Calculated properties

| Crystal | Symmetry | System | Functional | Remark | Result | measured |
|---|---|---|---|---|---|---|
| BaMnAs$_{2}$O$_{8}$(100) surface | C2/m, No. 12 | 12.1 Å slab | hybrid DFT (HSE06) | not the ground state | computed band gap 2.21 eV | - |
| Zr$_{2}$WTiTe$_{8}$ | C2/m, No. 12 | - | r²SCAN+rVV10 | - | density of states within about 0.4 eV of the Fermi level 0.541 states/eV per atom | - |
| Hf$_{3}$Zr$_{3}$GaBi$_{2}$ | P$\bar{6}$2m, No. 189 | - | MS1 | - | formation energy -0.49 eV/atom | - |
| calcium silicon nitride (CaSiN$_{2}$) | Pna2$_{1}$, No. 33 | substitutional S impurity at the N site (site 2 of 2), on 1 of 16 sublattice sites | hybrid DFT (HSE06) | - | computed widest gap near the Fermi level 4.061 eV; computed gap between filled and empty levels 0.000 eV | undoped CaSiN2 (orthorhombic, Pbca): optical gap = 4.16 eV (approximate value, diffuse reflection spectrum) |
| Ba$_{3}$Au$_{8}$Sn$_{3}$ | C2/m, No. 12 | substitutional Cu impurity at the Au site (8-fold site), with 12.5% copper | DFT (r2SCAN) | - | lattice constant a 17.61 Å; lattice constant b 4.640 Å; lattice constant c 10.17 Å; mean distance from the doped site to its 8 nearest neighbours 2.893 Å; change in volume per atom -1.183 % | - |
| HfCuGaAl | Pmmm, No. 47 | substitutional Zn impurity at the Ga site, on 1 of 8 sublattice sites | HISS | - | density of states within about 0.4 eV of the Fermi level 0.264 states/eV per atom | - |
| Mg$_{2}$AgGaSe$_{2}$S$_{2}$ | Fmm2, No. 42 | - | hybrid DFT (HSE06) | - | computed band gap 2.89 eV | - |
| CoPdNi$_{4}$(11$\bar{2}$0) surface | P3m1, No. 156 | 7.6 Å slab | DFT (r2SCAN) | - | work function 4.35 eV | - |
| lutetium scandium oxide (LuScO$_{3}$) | Pnma, No. 62 | (100) facet, 11.3 Å slab | DFT (PBEsol) | - | electron affinity 2.61 eV | - |
| A15 Ta$_{3}$Au | Pm$\bar{3}$n, No. 223 | substitutional Re impurity at the Ta site, on 1 of 24 sublattice sites | r²SCAN+rVV10 | - | density of states within about 0.4 eV of the Fermi level 1.014 states/eV per atom | - |
| Hf$_{2}$Ga$_{2}$Al(100) surface | Fdd2, No. 43 | 4.7 Å slab | DFT (PBEsol) | - | work function 4.17 eV | - |
| ZrTi3Pd12 | P4/mmm | neutral Pd vacancy (site 4 of 5), 32-atom cell | mBEEF | doubtful: the average over energy may be far from the value at the Fermi level itself, and can even change the other way | density of states within about 0.4 eV of the Fermi level 0.686 states/eV per atom | - |
| TiCuB(001) surface | Cmcm, No. 63 | 7.5 Å slab | MS1 | - | work function 3.95 eV | - |
| BaRhCu$_{2}$ | R3m, No. 160 | substitutional Sr impurity at the Ba site, on 1 of 8 sublattice sites | r²SCAN+D3(BJ)-ATM | - | substitution energy -0.02 eV | - |
| Ga$_{4}$GeSb$_{2}$Te(100) surface | I$\bar{4}$2m, No. 121 | 9.0 Å slab | hybrid DFT (HSE06) | - | surface energy 0.80 J/m2 | - |
| VSb2Se4 | P-1 | Mo substituting for V (site 1 of 2), 1 in 4 | r²SCAN+rVV10 | - | density of states within about 0.4 eV of the Fermi level 0.344 states/eV per atom; spin polarisation near the Fermi level 10.35 %; net spin moment of the cell 11.22 μB; largest spin moment on one atom 2.573 μB | - |
| Ir3Zn7 | P-1 | Ni substituting for Zn (site 4 of 4), 1 in 21 | SCAN+rVV10 | - | density of states within about 0.4 eV of the Fermi level 0.318 states/eV per atom | - |
| Nb3Mo13 | Pm-3m | - | r²SCAN+D3(BJ)-ATM | - | volume 15.9 Å³/atom | - |
| Mg$_{3}$Ir$_{2}$RhIn$_{3}$ | P$\bar{6}$2m, No. 189 | - | DFT (PBEsol) | - | lowest optical phonon at the zone centre (negative if imaginary) 61.89 cm⁻¹ | - |
| GdVO4 | I41/amd | Ge substituting for O, 1 in 24 | RS-DDH | - | computed gap between filled and empty levels 1.945 eV; net spin moment of the cell 44 μB; largest spin moment on one atom 6.945 μB | - |
| Ba2La2Co4O11 | Pmmm | neutral Ba vacancy, 38-atom cell | DFT (PBEsol) | - | mean outward shift of the defect site's first shell of neighbours -0.011 Å; largest shift of a host atom 0.101 Å | - |
| InSb$_{3}$S$_{2}$Te$_{4}$ | P1, No. 1 | - | rVV10 | doubtful: the gap is so narrow that the bands may be inverted | hole mass (harmonic mean over directions) 0.274 m_e | - |
| HgGeSb2 | I-42d | (110) surface, 9.0 Å film | GAM | - | surface energy 0.28 J/m2 | - |
| tantalum diboride (TaB$_{2}$) | P$\bar{3}$m1, No. 164 | substitutional Cu impurity at the Ta site, on 1 of 18 sublattice sites | r²SCAN+SOC | - | substitution energy 1.95 eV | - |
| Sn2NiF6 | P-3 | - | rVV10 | - | electron effective mass 2.62 m_e | - |
| Hf$_{2}$Nb$_{3}$C$_{5}$ | C2/m, No. 12 | substitutional Ti impurity at the Nb site (site 1 of 2), on 1 of 9 sublattice sites | DFT (r2SCAN) | - | lattice constant a 5.549 Å; lattice constant b 3.204 Å; lattice constant c 13.22 Å; mean distance from the doped site to its 6 nearest neighbours 2.235 Å; change in volume per atom -0.536 % | - |
| CaYPd$_{6}$ | P4/mmm, No. 123 | neutral missing Ca atom, 32-atom supercell, referenced to the pure elements | r²SCAN+SOC | doubtful: it includes the strain energy of another functional's geometry | formation energy 3.79 eV | - |
| InAl$_{3}$As$_{3}$Sb | R3m, No. 160 | neutral native In interstitial, supercell size: 32 atoms | DFT (r2SCAN) | - | computed widest gap near the Fermi level 0.363 eV; computed gap between filled and empty levels 0.000 eV | - |
| Ag8Al | I4/mmm | (100) surface, 4.3 Å film | AM05 | doubtful | work function 3.98 eV | - |
| RuPt$_{2}$ | I4/mmm, No. 139 | - | PBEsol+DMFT | - | largest lasting moment of a d shell in the paramagnet 0.287 μB; largest instantaneous moment of a d shell 1.617 μB; mass enhancement of the quasiparticles 1.161 | - |
| Li2IrI2Br4 | C2/m | - | r²SCAN+D3(BJ) | - | shear modulus (Hill average) 6.92 GPa; Young's modulus (Hill average) 18.42 GPa; Poisson's ratio (Hill average) 0.331 | - |
| ZrInSb$_{2}$ | Amm2, No. 38 | neutral Zr-on-Sb antisite (5-fold site), 24-atom supercell, referenced to the pure elements | DFT (r2SCAN) | - | formation energy 1.89 eV | - |